DFT (PBEsol) predicts that cubic Ca3Al2Ti3O12 in #230 has a modulus of rigidity of 73 GPa and an elastic modulus of 185 GPa.

DFT (r2SCAN) predicts that rhombohedral ScNi3 in #166 has a modulus of rigidity of 72 GPa and an elastic modulus of 188 GPa.

DFT (r2SCAN) gives tetragonal Ba24Zr3TcO31Cl in #99 a modulus of rigidity of 37 GPa and an elastic modulus of 96 GPa.

DFT (r2SCAN) gives rhombohedral ScNb3O6 in #148 a modulus of rigidity of 60 GPa and an elastic modulus of 158 GPa.

DFT (r2SCAN) gives CsLa2Ir2Si8 in Cmmm a modulus of rigidity of 34 GPa and an elastic modulus of 85 GPa.

DFT (r2SCAN) predicts that tetragonal Sc8RhTi31N40 in #83 has a modulus of rigidity of 186 GPa and an elastic modulus of 455 GPa.

DFT (r2SCAN) predicts that cubic Gd5Rh11 in #216 has a modulus of rigidity of 63 GPa and an elastic modulus of 167 GPa.

r2SCAN+U predicts that Mg32CrV7O40 in P4/m has a modulus of rigidity of 107 GPa and an elastic modulus of 264 GPa.